Within harmonic transition-state theory on RPBE//rev-vdW-DF2, the step from cyclo[C(CH3)CH(O)CHCCH]* and O* (initial state) to cyclo[C(CH3)CCCHCH(O)]* and OH* (final state) on the Ir(100) facet is found to have a log10 of the site-normalized forward rate constant in s⁻¹ at unit coverages, 200 °C of -1.5, a log10 of the site-normalized forward rate constant in s⁻¹ at unit coverages, 300 °C of 1.0, a log10 of the site-normalized forward rate constant in s⁻¹ at unit coverages, 400 °C of 2.8 and a 300 °C reverse rate constant per site at unit coverages, log10(k/s⁻¹) of 0.0.
Within HSE06, substitutional strontium on the zirconium site paired with an oxygen-site vacancy in baddeleyite (zirconium dioxide) (charge +1, spin 1/2, on the O site with 3 Zr at a mean 2.09 Å, about C1 symmetry, nucleus: O with 3 Zr at 2.10 to 2.19 Å, 1 O at 2.24 Å and 1 Sr at 2.40 Å, 2.24 Å from the atom with the most spin) (remark: this charge is never the stable one) is found to have a smallest-magnitude principal value of the ¹⁷O hyperfine tensor of 0.59 MHz, a ¹⁷O HFC principal value A_ii (second largest in magnitude) of 0.76 MHz, a ¹⁷O principal hyperfine coupling constant (largest in magnitude) of -99.9 MHz and a core-polarization contribution to the ¹⁷O isotropic hyperfine coupling constant of 28.5 MHz.
Within r2SCAN + SOC, La5Cu4As4O4Cl2 (I4/mmm) (r2SCAN structure) is found to have a G/A (ballistic) across (001) of 0.000458 ×10¹⁵ S/m², a G/A (ballistic) across (100) of 0.173 ×10¹⁵ S/m², a G/A (ballistic) across (110) of 0.152 ×10¹⁵ S/m², a G/A (ballistic) across (101) of 0.173 ×10¹⁵ S/m² and a G/A (ballistic) across (111) of 0.152 ×10¹⁵ S/m².
the aqueous cleavage of the Si-N bond of Si(NHSiH3)F2-NHSiH3 (a cluster model of silicon nitride) by H2F3⁻ (3 further explicit waters, etchant at 1 mol/L, associative path) was studied in PBE0-D3(BJ)/SMD//B3LYP-D4 (remark: this method missed its lab check; the change with temperature is unreliable; rough, as its top isn't a saddle; ωB97M-V's Si-N barriers are far below those from measured etch rates), where its log10 of the reaction rate per bond in 1/s from the Eyring equation at 80 °C with 1 M etchant equals 4.3.
the reaction Si2H6* → 2 SiH3* on Co/Si-terminated CoSi(100) precovered with 1.9 (EtCp) per nm² (1.56 nm² cell) was studied in rev-vdW-DF2 (remark: this method missed its lab check on clean surfaces' barriers; it may split as it lands; the barrier may be too high, as the path starts above the reactants' lowest state; a lower path, on which other bonds change too, may exist), where its activation energy (E_a) relative to the adsorbed reactant state equals 1.29 eV.
Co substituting for Ti at the coherent interface of C54 TiSi2(001) with O-terminated α-quartz SiO2(0001) (one solute atom per 0.59 nm², matched at 1:1 surface cells, rotated by 0.1°, SiO2 strained by -2.9% and -3.4%, with a the shortest axis and c the longest) was studied in r2SCAN (remark: this method missed its lab check; an idealized interface, with no sites tried inside the SiO2; the host has moments that may be an artifact; the conductor would break within itself first; the fracture surfaces are metastable; the bare oxygen-rich face may have a lower form), where its change in ideal work of separation per segregant atom, Rice-Wang thermodynamic model, segregant on the TiSi2 fracture surface (negative if embrittling) equals -1.10 eV and its change in Griffith work of interfacial separation due to the solute, per unit area, solute on the TiSi2 free surface after cleavage equals -0.30 J/m2.
the reaction CHCCHCHC* → CCHCHC* + CH* on Pt(111) was studied in rev-vdW-DF2 (remark: the saddle has no imaginary mode on a rigid slab), where its C–C separation in the transition state of the bond undergoing scission equals 1.92 Å, its net charge on the adsorbate at the saddle point (Bader partitioning) equals -0.41 e and its ZPE(TS) − ZPE(reactant state) equals -0.08 eV.
Within r2SCAN+rVV10, HBr adsorbed on Cl-terminated Ge(111), with one Cl on each top Ge atom (coverage 0.80 per nm², intact) (remark: not checked against measurements) is found to have an adsorption energy, defined as E(adsorbate/surface) − E(surface) − E(free adsorbate) of -0.16 eV.
Substitutional lithium on the gallium site paired with substitutional manganese on the gallium site in wurtzite gallium(III) nitride (charge +1, spin 1/2, about Cs symmetry, nucleus: Mn with 4 N at 1.72 to 1.83 Å, part of the defect and with the most spin) was studied in r2SCAN on HSE06 geometries (remark: not checked against measurements; the ground state is unsure; may not be the lowest state of this charge; may be spin-contaminated), where its C_Q(⁵⁵Mn) equals 13.3 MHz.
Within r2SCAN-D4//ωB97X-D3(BJ), the ligand redistribution AlF3(g) + BBr3(g) → AlBrF2(g) + BBr2F(g) (remark: not checked against measurements) is found to have a ΔH_r(T = 298 K) of -46.3 kJ/mol.
Within HSE06, substitutional fluorine on the oxygen site paired with substitutional yttrium on the hafnium site in monoclinic hafnia (in its lowest form at each charge) (remark: not checked against measurements) is found to have a relaxation volume at charge +1, Fermi level at the top of the valence band of 6.4 Å3 and a V_rel (q = +1, E_F = CBM) of 6.5 Å3.
gaseous YCl2(NCO) (name: dichloro(isocyanato)yttrium) was studied in binary-encounter-Bethe (BEB) theory on G0W0 levels//ωB97X-D3(BJ) (remark: not checked against measurements), where its total electron-impact ionization cross section at the peak equals 15.6 Å² and its E(σ_max) for electron-impact ionization equals 75 eV.
Within rev-vdW-DF2, an ordered monolayer of the carboxylic acid C3H6O2 (R-COOH → RCOO* + ½ H2, R = ethyl) on bare Rh(111) substrate (4.02 molecules per nm², 1 per cell) (remark: this kind of calculation missed its lab check) is found to have a z_max(molecules) − z_max(uncoated surface), excluding H atoms of 4.3 Å.
Within binary-encounter-Bethe (BEB) theory on G0W0 levels//ωB97X-D3(BJ), gaseous GeH(NH2)2 (name: diamidohydridogermanium) (remark: not checked against measurements) is found to have a k_iz (Maxwellian, T_e = 2 eV) of 5.4e-16 m³/s, a k_iz (Maxwellian, T_e = 3 eV) of 3.3e-15 m³/s, a k_iz (Maxwellian, T_e = 5 eV) of 1.7e-14 m³/s and a k_iz (Maxwellian, T_e = 10 eV) of 7.8e-14 m³/s.
CH2 on Ru(0001) with 2.9 preadsorbed PF3 per nm² (1.02 nm² cell) was studied in RPBE//rev-vdW-DF2 (remark: the same calculation in rev-vdW-DF2 missed its lab check on clean surfaces), where its formation energy referenced to gas-phase CH4 and H2 equals 1.05 eV and its change in adsorbate binding energy from the clean surface (positive = weakened, negative = strengthened) equals 0.11 eV.
the intermediate in the aqueous cleavage of the Si-O bond of Si(OSiH3)(OH)2-OSiH3 (a cluster model of SiO2) by OH⁻ (6 further explicit waters, etchant at 1 mol/L, associative path; at this point: adduct) was studied in ωB97M-V/SMD//B3LYP-D4, where its Wiberg bond index of the Si–O bond to the leaving group equals 0.51, its IAO atomic charge at the Si centre equals 1.85 e and its IAO-derived partial atomic charge on the O being displaced equals -1.01 e.
Within RPBE on r2SCAN geometries, Mo migration by the interstitial mechanism in TaB2 (P6/mmm) (remark: not checked against measurements) is found to have an E_m in the (001) plane of 2.60 eV, an upper limit on the migration energy for diffusion in all three dimensions of 3.11 eV, a transition-state solution energy of Mo, highest saddle, vs. elemental bulk Mo of 11.48 eV, a relative energy of the true interstitial configuration, referenced to the most stable configuration with the atom on a host site of 1.70 eV and an interstitial migration energy E_m along a path that never takes a substitutional site of 1.29 eV.
An O atom (neighbours In at 2.16 Å (which has 3 O), In at 2.20 Å (5 O), In at 2.21 Å (6 O), In at 2.44 Å (5 O); 2.79 Å from the defect) at an O vacancy with one H 3.3 Å away (charge 0; as H on metal; the missing O was bonded to 1 In and 2 Zn; the metals nearest to the vacant site are In at 2.0 Å, In at 2.0 Å, In at 2.6 Å, In at 2.7 Å and In at 3.8 Å) in amorphous In-Zn-O with In:Zn = 2:1 was studied in LAK on r2SCAN geometries (remark: a learned potential made the glass; it may ionize in a larger cell; this form is never the stable one in HSE06), where its atomic s spin population ρ_s in the PAW sphere equals 0.005 electrons and its p-projected spin density integrated over the atomic PAW sphere equals 0.054 electrons.
An O atom (in CHO2; bonded to C, and to Y of the surface) of reacted HCOOH (split into CHO2 (on Y) and H (on O)) on bare bixbyite Y2O3(111) (coverage 0.52 per nm²) was studied in r2SCAN+rVV10 (remark: other products may be lower), where its bond length d(O-C) equals 1.24 Å, its O(adsorbate)-Y(surface) bond distance equals 2.39 Å and its perpendicular height above the outermost heavy atom of the adsorbate-free substrate equals 1.1 Å.
Within optB88-vdW//rev-vdW-DF2, the reaction SiH3OCH(CH3)2* → SiH2OCH(CH3)2* + H* on Si/Ti-terminated C54-TiSi2(131) (axes a < b < c) (remark: the same calculation in rev-vdW-DF2 missed its lab check) is found to have an activation energy (E_a) relative to the adsorbed reactant state of 0.01 eV and a transition-state level on the energy profile, with the gas-phase reactant as zero of -1.88 eV.
Within r2SCAN on r2SCAN+rVV10 geometries, a surface Ga atom (bonded to 4 O, and to O of the adsorbate; 1.9 Å below the adsorbate-free surface's top heavy atom) beside the adsorbed product of the step OH* + MeOH → OMe* + H2O on hydroxylated (010) surface of β-Ga2O3 with OH densities of 5.8 nm⁻² (terminal) and 5.8 nm⁻² (bridging) (coverage 0.73 per nm²) (remark: the product may have lower forms) is found to have an atoms-in-molecules (AIM) charge on Ga in the ground state of 1.95 e and a Bader charge of Ga with the core hole (hole charge included) of 2.34 e.
Within r2SCAN molecular dynamics, the N recoil in boron nitride (hexagonal BN structure, bonded to 3 B, 192-atom cell at 0 K, at r2SCAN+rVV10's lattice, kicked along [0.76 -1 0.24 -0.22], 24° from pointing at a bonded neighbour, on a line that passes 0.6 Å from the B atom 1.3 Å ahead, one trajectory after a recoil of 32.6 eV) is found to have a PKA kinetic energy at t = 2.66 fs of 21.85 eV, a PKA kinetic energy at t = 3.76 fs of 14.11 eV, a PKA kinetic energy at t = 5.73 fs of 10.15 eV, a PKA kinetic energy at t = 8.14 fs of 8.73 eV, a PKA kinetic energy at t = 11.53 fs of 6.94 eV and a PKA kinetic energy at t = 18.23 fs of 4.93 eV.
Within RPBE on rescaled r2SCAN geometries, an added chlorine atom in amorphous Ru70Ta30 (in one cell, at the most stable site, with nearby atoms Ru 2.30, Ru 2.35, Ru 2.41, Ta 2.51, Ta 2.59, Ru 2.74, Ta 3.00, Ta 3.06 Å away, without zero-point energy) (remark: not checked against measurements; a most stable site has a host atom moved to another place, and a lower one may have been missed; a learned potential made the glass) is found to have an absorption energy per atom at the most stable site relative to Cl2 gas of 1.81 eV.
Zr diffusion along the coincidence interface of Cu(001) with TiN(001) (matched at 13:9 surface cells, rotated by 33.7°, TiN strained by 1.5% and 1.5%) was studied in PBEsol (remark: the same calculation in r2SCAN missed its lab check; an idealized interface), where its Zr_Cu–V_Cu pair migration barrier along [110] equals 1.87 eV and its Zr_Cu–V_Cu pair migration barrier along [-110] equals 1.87 eV.
Within r2SCAN, barium fluoride (Fm-3m) (fluorite-type structure, in tension along [100], other stresses relaxed) is found to have a transverse strain along [010] at 15% tensile strain of -4.2 %.
The O atom (of those within 4 Å) whose 1s level changes most at an O vacancy holding two H (charge 0) in amorphous In-Ga-Zn oxide (In:Ga:Zn = 1:3:2) was studied in HSE06 on r2SCAN geometries (remark: such values missed their lab check; a learned potential made the glass; some sites aren't minima in HSE06; some sites include a lasting rearrangement of the glass), where its site-averaged magnitude of C_Q for ¹⁷O (8 sites) equals 4.36 MHz, its unsigned ¹⁷O QCC (C_Q), min. over 8 sites equals 2.78 MHz, its maximum absolute nuclear quadrupole coupling constant C_Q of oxygen-17 among 8 sites equals 5.61 MHz and its ¹⁷O C_Q magnitude std. dev. (1σ, 8 sites) equals 1.05 MHz.
Within RPBE on r2SCAN geometries, substitutional germanium on the silicon site in palladium silicide (P-62m) (the lowest of the inequivalent sites, rich limits set by the pure elements or spontaneous vacancies, ignoring other compounds) (remark: not checked against measurements) is found to have a solution energy of Ge under Pd-rich conditions, relative to bulk Ge of -1.63 eV and a solution energy of Ge under Si-rich conditions, relative to bulk Ge of 0.36 eV.
Within optB88-vdW on rev-vdW-DF2 geometries, an ordered monolayer of the thiol C12H26S (R-SH → RS* + H*, R = dodecyl, H* on a surface anion) on clean (100) facet of MgO (remark: not checked against measurements; a small difference, which magnifies errors; at one density or more, protons moved, so the layer isn't quite the equation's product) is found to have a ΔE_rxn per additional molecule for a coverage change from 3.25 to 3.79 nm⁻² (exothermic if negative) of -1.8 eV and a ΔE_rxn per additional molecule for a coverage change from 3.79 to 4.55 nm⁻² (exothermic if negative) of -2.1 eV.
A Ga atom (neighbours O at 1.95, 1.95, 1.97 and 1.97 Å; H at 1.55 Å; nearest metal In at 2.82 Å; 1.55 Å from the defect) at interstitial H (charge -1; as H on metal; nearest metals Ga at 1.5 Å, In at 2.0 Å, In at 2.8 Å, Ga at 3.1 Å and In at 3.5 Å) in amorphous In-Ga-O with In:Ga = 1:1 was studied in HSE06 ΔSCF on r2SCAN geometries (remark: not checked against measurements; a learned potential made the glass; usually not the lowest form at this charge; without the cell's charged background, about 0.2 eV higher per unit of positive charge), where its XPS chemical shift ΔE_b of the Ga 2p level relative to its mean in the defect-free film equals -0.29 eV.
An In atom (bonded to 6 O; 3.89 Å from the defect) at an O vacancy holding one H (charge +1; as H on metal; the missing O was bonded to 2 In and 2 Ga; nearest metals Ga at 2.0 Å, In at 2.0 Å, In at 2.2 Å, Ga at 2.5 Å and Ga at 3.7 Å) in amorphous In-Ga-O with In:Ga = 2:1 was studied in r2SCAN (remark: such values missed their lab check, which had only other elements; a learned potential made the glass), where its ¹¹⁵In quadrupolar coupling constant C_Q equals -152 MHz and its η_Q equals 0.56.
Within LDA, Ca-Zr co-doped h-BN-like AlN (16.7% Ca, 16.7% Zr of cation sites), constrained to be planar (clamped to the wurtzite phase's (0001) plane at +3% biaxial strain, one quasi-random Al32Ca8Zr8N48 cell) (remark: not checked against measurements) is found to have an energy referenced to the wurtzite film of 107.3 meV per formula unit.
Within DD-RSH-CAM, substitutional zinc on the aluminum site in GaAl3P4 (P-43m) (an ordered alloy) (remark: not converged with the cell's size; this method missed its lab check on levels) is found to have a zero-phonon line (ZPL) for electron capture at q = 0 of 2.31 eV, a reorganization energy for electron capture by the q = 0 defect of 0.28 eV, an average phonon energy for electron capture in charge state 0 of 35 meV, a lower bound on the Huang–Rhys factor S for electron capture in charge state 0 of 8.1, a classical ΔE_b for nonradiative electron capture at charge 0 of 3.69 eV and an emission peak energy for radiative electron capture in charge state 0 of 2.03 eV.